Computed values

Calculations on the reaction Al(hfac)2* + F* → Al vacancy + AlF(hfac)2(g) at a top Al atom (originally bonded to 2 O and 2 F) on amorphous-phase Al2O3, θ(F) = 7.2 nm⁻² (1.11 nm² slab cell) with rev-vdW-DF2//r²SCAN+rVV10 (remark: not checked against measurements; a state may be metastable; crowded by its periodic images; one patch of a glass that a learned potential made; the surface is metastable, as it has a lower form) yield a desorption energy (E_des) of the etch product of 2.34 eV.
Calculations on the reaction Cu(N2H4)2* + 2 Cl* → Cu vacancy + CuCl2(N2H4)2(g) at a top Cu atom (originally bonded to 4 Cl) on CuCl2 (001) surface (1.67 nm² slab cell) with rev-vdW-DF2//r²SCAN+rVV10 (remark: not checked against measurements; a lower magnetic state may exist; a state may be metastable; its electronic state is in doubt) yield a desorption energy (E_des) of the etch product of 2.54 eV.
Calculations on the reaction ScCl2* + F* → Sc vacancy + ScFCl2(g) at a top Sc atom (originally bonded to 5 F) on (100) ScF3 at the fivefold site (1.62 nm² slab cell) with RPBE//r²SCAN+rVV10 (remark: not checked against measurements; a state may be metastable; the vacancy's form may be peculiar to r2SCAN+rVV10) yield a desorption energy (E_des) of the etch product of 3.85 eV.
Calculations on the reaction YCl* + 2 F* → Y vacancy + YF2Cl(g) at a top Y atom (originally bonded to 3 O and 3 F) on F-covered bixbyite Y2O3(111) with 3.1 F atoms per nm² (1.94 nm² slab cell) with r²SCAN+rVV10 (remark: not checked against measurements) yield a desorption energy (E_des) of the etch product of 8.74 eV.
With RPBE//r²SCAN+rVV10, we obtain for the reaction Sn(OCH3)* + 3 F* → Sn vacancy + SnF3(OCH3)(g) at a top Sn atom (originally bonded to 6 F) on SnF4 (001) surface (1.65 nm² slab cell) (remark: not checked against measurements) a desorption energy (E_des) of the etch product of 1.45 eV.
With HSE06-D3(BJ)//r²SCAN+rVV10, we obtain for the reaction Zr(acac)2* + 2 F* → Zr vacancy + ZrF2(acac)2(g) at a top Zr atom (originally bonded to 6 F) on β-ZrF4 (-111) surface (1.80 nm² slab cell) (remark: not checked against measurements) a desorption energy (E_des) of the etch product of 2.46 eV.
With ωB97M-V//r²SCAN+rVV10, we obtain for the reaction In(HCOO)3* + 3 H* (on O) → In vacancy holding 3 H + In(HCOO)3(g) at a top In atom (originally bonded to 5 O) on bare bixbyite In2O3(111) (1.78 nm² cell) (remark: not checked against measurements; a state may be metastable; the last uptake includes an O atom's return to its site) a desorption energy (E_des) of the etch product of 3.98 eV.
Calculations on the reaction Cu* + Cl* → Cu vacancy + CuCl(g) at a top Cu atom (originally bonded to 3 Cl) on CuCl (110) surface (1.60 nm² slab cell) with ωB97M-V//r²SCAN+rVV10 (remark: not checked against measurements; the whole slab distorted, so it may not be the real surface) yield a desorption energy (E_des) of the etch product of 3.07 eV.
Calculations on the reaction Y(CH3)* + 2 F* → Y vacancy + YF2(CH3)(g) at a top Y atom (originally bonded to 8 F) on YF3 (010) surface (1.66 nm² slab cell) with ωB97M-V//r²SCAN+rVV10 (remark: not checked against measurements) yield a desorption energy (E_des) of the etch product of 6.44 eV.
Calculations on the reaction ZnI2* → Zn vacancy + ZnI2(g) at a top Zn atom (originally bonded to 4 F and 1 O) on fluorinated wurtzite ZnO (10-10) surface with an F coverage of 11.9 nm⁻² (1.34 nm² slab cell) with ωB97M-V//r²SCAN+rVV10 (remark: not checked against measurements; a state may be metastable; the surface is metastable, as it has a lower form) yield a desorption energy (E_des) of the etch product of 2.49 eV.
With rev-vdW-DF2//r²SCAN+rVV10, we obtain for the reaction Mg(NMe3)* + 2 Cl* → Mg vacancy + MgCl2(NMe3)(g) at a top Mg atom (originally bonded to 5 Cl) on MgCl2 (10-14) surface (1.56 nm² slab cell) (remark: not checked against measurements) a desorption energy (E_des) of the etch product of 2.82 eV.
Calculations on the reaction Hf(OiPr)4* + 4 H* (on O) → Hf vacancy holding 4 H + Hf(OiPr)4(g) at a top Hf atom (originally bonded to 6 O) on bare (-111) surface of monoclinic HfO2 (1.31 nm² slab cell) with RPBE//r²SCAN+rVV10 (remark: not checked against measurements; crowded by its periodic images; the last uptake includes an O atom's return to its site) yield a desorption energy (E_des) of the etch product of 0.31 eV.
Calculations on the reaction Zr(NMe2)3* + F* → Zr vacancy + ZrF(NMe2)3(g) at a top Zr atom (originally bonded to already come out onto the surface, 6.4 Å from its site, and has 6 F) on fluorinated (-111) surface of monoclinic ZrO2 with 18.0 F atoms per nm² (rebuilt surface, 1.33 nm² simulation cell) with r²SCAN+rVV10 (remark: not checked against measurements; includes a rearrangement of the surface; the surface has many rebuilt forms, and lower ones may exist; the surface is metastable, as it has a lower form) yield a desorption energy (E_des) of the etch product of 2.77 eV.
Calculations on the reaction LiBr* → Li vacancy + LiBr(g) at a top Li atom (originally bonded to 5 F) on LiF (100) surface (1.18 nm² slab cell) with ωB97M-V//r²SCAN+rVV10 (remark: not checked against measurements) yield a desorption energy (E_des) of the etch product of 3.29 eV.
Calculations on the reaction Ga(CH3)3* → Ga vacancy + Ga(CH3)3(g) at a top Ga atom (originally bonded to 5 F) on amorphous GaF3 (1.39 nm² cell) with ωB97M-V//r²SCAN+rVV10 (remark: not checked against measurements; a state may be metastable; one site of one small amorphous model) yield a desorption energy (E_des) of the etch product of 1.97 eV.
Calculations on the reaction Co(acac)* + Cl* → CoCl(acac)(g) at the added Co atom (originally bonded to 4 Cl) on (10-14) surface of CoCl2 with one extra CoCl2 unit (1.49 nm² slab cell) with HSE06-D3(BJ)//r²SCAN+rVV10 (remark: not checked against measurements) yield a desorption energy (E_des) of the etch product of 1.73 eV.